Calculated properties

[r²SCAN] titanite-type CaGe2O5 [C2/c, no. 15], Cr_Ge center (6-fold site), 1 out of 8: net μ_spin per cell = 2 Bohr magnetons, largest on-site spin moment = 1.800 Bohr magnetons
[HSE06] Ba2ScPd4Sb3 [C222, no. 21], Sr_Ba center, 1 out of 6: DOS within ~0.4 eV of E_F = 0.421 states/eV per atom
[r²SCAN] Y2NiN2 [I4/mmm, no. 139]: enthalpy of formation = -1.49 eV per atom
[LDA] Sc4Te4Se [C2/m, no. 12], P_Te center (5-fold site), 1 out of 12 (remark: doubtful: it includes the strain energy of another functional's geometry): ΔE_sub = -0.09 eV
[r²SCAN] Li10CuAgO8 [C2/m, no. 12]: cell volume per atom = 9.7 Å³/atom
[LDA] cubic Cs2HfBr6(111) surface, 6.2 Å slab: CBM depth below vacuum = 3.13 eV
[r²SCAN+rVV10] Pb2HfTiO6 [P-1, no. 2]: theoretical max. energy gap near E_F = 3.021 eV, theoretical energy gap between occupied and unoccupied states = 3.021 eV
[HSE06] Hf5NbIn2(100) surface [I4/mmm, no. 139], 8.7 Å slab: work function φ = 4.07 eV